When In<sub>2</sub>BaGe<sub>6</sub>As<sub>2</sub> (P6<sub>3</sub>/mmc, No. 194) is calculated with DFT (r2SCAN), the volume is 26 Å^3/atom.
When Cu2ZnGeTe3S (Cm) is calculated with r2SCAN+rVV10, the net spin moment is 0.0 μB/atom.
We ran r2SCAN+rVV10 on Bi<sub>2</sub>IrVTe<sub>6</sub> (bismuth iridium vanadium telluride) (Pmn2<sub>1</sub>, No. 31) and found that its ρ is 8.17 g/cm³, its energy relative to the most stable decomposition products is 81 meV per atom, its energy of cohesion is 3.55 eV per atom and its total density of states (TDOS) at E<sub>F</sub> is 0.13 per eV per atom.
We ran r2SCAN+U on Cu<sub>2</sub>Ni<sub>2</sub>O<sub>5</sub> (copper nickel oxide) (Pnnm, No. 58) and found that its E<sub>f</sub> is -0.7 eV per atom.
We ran DFT (r2SCAN) on In2WO3 (P-1) and found that its volume is 16 Å^3/atom.
We ran DFT (r2SCAN) on RaRhCuH<sub>6</sub> (radium rhodium copper hydride) (C2/m, No. 12) and found that its volume is 13 Å^3/atom.
When SrSn<sub>2</sub>Se<sub>5</sub> (strontium tin selenide) (Pccn, No. 56) is calculated with DFT (r2SCAN), the ρ is 5.29 g/cm³, the energy relative to the most stable decomposition products is 44 meV per atom and the energy of cohesion is 3.49 eV per atom.
When Mo<sub>2</sub>Si (molybdenum silicide) (I4/mcm, No. 140) is calculated with DFT (r2SCAN), the incompressibility is 260 GPa.
We ran DFT (r2SCAN) on Ra<sub>2</sub>SiO<sub>4</sub> (P2<sub>1</sub>3, No. 198) and found that its ρ is 6.26 g/cm³, its energy relative to the most stable decomposition products is 104 meV per atom and its energy of cohesion is 5.77 eV per atom.
We ran DFT (r2SCAN) on the Mn-Fe-Ir-Al compound MnFeIr<sub>4</sub>Al<sub>2</sub> (P4/mmm, No. 123) and found that its ρ is 14.21 g/cm³, its energy of cohesion is 6.15 eV per atom and its total density of states (TDOS) at E<sub>F</sub> is 0.195 per eV per atom.
We ran r2SCAN+rVV10 on CoSb<sub>2</sub>Te<sub>5</sub> (P3, No. 143) and found that its E<sub>f</sub> is -0.1 eV per atom.
We ran r2SCAN+rVV10 on In<sub>2</sub>FeSe<sub>3</sub>S (Pc, No. 7) (remark: the magnetic order is undecided) and found that its maximum atomic magnetic moment μ<sub>max</sub> is 3.27 Bohr magnetons, its saturation magnetisation μ_0M_s is 0.00 T and its abs((N_↑ − N_↓)/(N_↑ + N_↓)) at E<sub>F</sub> is 0.00 %.